First-principles data

1. reaction Mo(CO)₃(NH₃)(g) + e⁻ → Mo(CO)₃⁻(g) + NH₃⁺(g) + e⁻: r2SCAN-D4//ωB97X-D3(BJ) (remark: not checked against measurements) thermodynamic threshold energy at 0 K 9.87 eV
2. dissociative electron attachment to gas-phase SiH<sub>2</sub>I yielding I⁻ and SiH<sub>2</sub>: PBE0-D3(BJ)//ωB97X-D3(BJ) (remark: not checked against measurements) thermodynamic threshold energy at 0 K -0.43 eV
3. gas-phase dissociative electron attachment e⁻ + WCp(CO)2(NO) → W(CO)2(NO)⁻ + Cp: B2GP-PLYP-D3(BJ)//ωB97X-D3(BJ) (remark: not checked against measurements; a ground state's spin is unsure) thermodynamic threshold energy at 0 K 4.59 eV
4. the gas-phase dissociative ionization e⁻ + Mo(CF3)F5 → MoF5⁺ + CF3 + 2 e⁻: B2GP-PLYP-D3(BJ)//ωB97X-D3(BJ) (remark: not checked against measurements) thermodynamic threshold energy at 0 K 10.88 eV
5. gas-phase ion-pair formation e⁻ + Zn(acac)2 → Zn(acac)⁺ + acac⁻ + e⁻, acac: acetylacetonato: PBE0-D3(BJ)//ωB97X-D3(BJ) (remark: not checked against measurements) thermodynamic threshold energy at 0 K 8.32 eV
6. gas-phase dissociative ionization e⁻ + TiCl3(OPh) → TiCl3 + OPh⁺ + 2 e⁻: r2SCAN-D4//ωB97X-D3(BJ) (remark: not checked against measurements) thermodynamic threshold energy at 0 K 12.19 eV
7. F atom elimination from WF<sub>4</sub> upon gas-phase electron capture to leave the WF<sub>3</sub>⁻ anion: ωB97M-V//ωB97X-D3(BJ) (remark: not checked against measurements) thermodynamic threshold energy at 0 K 4.25 eV
8. gas-phase dissociative ionization e⁻ + Ta(NMe2)4 → Ta(NMe2)3⁺ + NMe2 + 2 e⁻: PBE0-D3(BJ)//ωB97X-D3(BJ) (remark: not checked against measurements) thermodynamic threshold energy at 0 K 8.41 eV
9. O atom elimination from IrO<sub>2</sub>(OH) upon gas-phase electron capture to leave the IrO(OH)⁻ anion: r2SCAN-D4//ωB97X-D3(BJ) (remark: not checked against measurements) thermodynamic threshold energy at 0 K 3.10 eV
10. dissociative electron attachment to gas-phase TiClI yielding Cl⁻ and TiI: ωB97M-V//ωB97X-D3(BJ) (remark: not checked against measurements) thermodynamic threshold energy at 0 K 1.42 eV
11. gas-phase dissociative electron attachment e⁻ + AlMe2Ph → AlMePh + CH3⁻: B2GP-PLYP-D3(BJ)//ωB97X-D3(BJ) (remark: not checked against measurements) thermodynamic threshold energy at 0 K 3.54 eV
12. gas-phase dissociative electron attachment e⁻ + W(NtBu)(NMe2)2 → W(NtBu)(NMe2)⁻ + NMe2: r2SCAN-D4//ωB97X-D3(BJ) (remark: not checked against measurements; a ground state's spin is unsure) thermodynamic threshold energy at 0 K 3.05 eV
13. SnH(OH)₂⁻ formation through loss of neutral OH in DEA to gaseous SnH(OH)₃: r2SCAN-D4//ωB97X-D3(BJ) (remark: not checked against measurements) thermodynamic threshold energy at 0 K 1.46 eV
14. Cl atom elimination from GaClI upon gas-phase electron capture to leave the GaI⁻ anion: r2SCAN-D4//ωB97X-D3(BJ) (remark: not checked against measurements) thermodynamic threshold energy at 0 K 1.80 eV
15. H atom elimination from BH<sub>2</sub>F upon gas-phase electron capture to leave the BHF⁻ anion: CCSD(T)//ωB97X-D3(BJ) (remark: not checked against measurements) thermodynamic threshold energy at 0 K 4.12 eV
16. gas-phase dissociative electron attachment e⁻ + GeF(dmamp) → GeF + dmamp⁻, dmamp: 1-dimethylamino-2-methyl-2-propoxo: r2SCAN-D4//ωB97X-D3(BJ) (remark: not checked against measurements) thermodynamic threshold energy at 0 K 2.76 eV
17. dissociative electron attachment to gas-phase CHFI<sub>2</sub> yielding I⁻ and CHFI: r2SCAN-D4//ωB97X-D3(BJ) (remark: not checked against measurements) thermodynamic threshold energy at 0 K -1.06 eV
18. gas-phase electron-impact dissociative ionization e + SeS<sub>2</sub> → SeS⁺ + S + 2e: r2SCAN-D4//ωB97X-D3(BJ) (remark: not checked against measurements) thermodynamic threshold energy at 0 K 11.80 eV
19. gas-phase electron-impact dissociative ionization e + ZnCl<sub>2</sub>(AsH<sub>3</sub>) → ZnCl(AsH<sub>3</sub>)⁺ + Cl + 2e: PBE0-D3(BJ)//ωB97X-D3(BJ) (remark: not checked against measurements) thermodynamic threshold energy at 0 K 10.73 eV
20. gas-phase ion-pair formation e⁻ + InH2Et → InHEt⁺ + H⁻ + e⁻: ωB97M-V//ωB97X-D3(BJ) (remark: not checked against measurements) thermodynamic threshold energy at 0 K 8.40 eV
21. gas-phase ion-pair formation e⁻ + MoCp(CO)(NO) → MoCp(CO)⁺ + NO⁻ + e⁻: ωB97M-V//ωB97X-D3(BJ) (remark: not checked against measurements; far from the other functionals) thermodynamic threshold energy at 0 K 9.24 eV
22. gas-phase reaction e + TeO<sub>2</sub>(OH) → OH⁺ + TeO<sub>2</sub> + 2e: PBE0-D3(BJ)//ωB97X-D3(BJ) (remark: not checked against measurements) thermodynamic threshold energy at 0 K 14.62 eV
23. the gas-phase dissociative electron attachment e⁻ + MeOH → OCH3 + H⁻, parent molecule: methanol: ωB97M-V//ωB97X-D3(BJ) (remark: not checked against measurements) thermodynamic threshold energy at 0 K 3.58 eV
24. gas-phase dissociative electron attachment e⁻ + ReMe4 → ReMe3 + CH3⁻: r2SCAN-D4//ωB97X-D3(BJ) (remark: not checked against measurements) thermodynamic threshold energy at 0 K 2.70 eV
25. gas-phase electron-impact dissociative ionization CrO<sub>2</sub>Cl + e⁻ → O⁺ + CrOCl + 2e⁻: CCSD(T)//ωB97X-D3(BJ) (remark: not checked against measurements; some of this molecule's thresholds have a large triples correction; spin-contaminated) thermodynamic threshold energy at 0 K 18.27 eV
26. the gas-phase ion-pair formation e⁻ + AlCl2(SMe) → AlCl2⁺ + SMe⁻ + e⁻: r2SCAN-D4//ωB97X-D3(BJ) (remark: not checked against measurements) thermodynamic threshold energy at 0 K 9.87 eV
27. gas-phase dissociative ionization e⁻ + SiH3(nPr) → SiH3⁺ + nPr + 2 e⁻: ωB97M-V//ωB97X-D3(BJ) (remark: not checked against measurements) thermodynamic threshold energy at 0 K 11.61 eV
28. gas-phase dissociative ionization e⁻ + IrCp(NH3) → Ir(NH3) + Cp⁺ + 2 e⁻: r2SCAN-D4//ωB97X-D3(BJ) (remark: not checked against measurements) thermodynamic threshold energy at 0 K 11.81 eV
29. gas-phase electron-impact dissociative ionization e + XeF<sub>2</sub> → XeF⁺ + F + 2e: B2GP-PLYP-D3(BJ)//ωB97X-D3(BJ) (remark: not checked against measurements) thermodynamic threshold energy at 0 K 12.78 eV
30. gas-phase dissociative ionization e⁻ + n-C3F7I → CF3CF2CFI⁺ + F + 2 e⁻, parent molecule: heptafluoro-1-iodopropane: r2SCAN-D4//ωB97X-D3(BJ) thermodynamic threshold energy at 0 K 13.23 eV
31. gas-phase electron-impact dissociative ionization e + BrNO → NO⁺ + Br + 2e: ωB97M-V//ωB97X-D3(BJ) (remark: not checked against measurements) thermodynamic threshold energy at 0 K 10.33 eV
32. electron-impact fragmentation of ZrFCl gas into the cation ZrF⁺ and the atomic anion Cl⁻: ωB97M-V//ωB97X-D3(BJ) (remark: not checked against measurements) thermodynamic threshold energy at 0 K 8.29 eV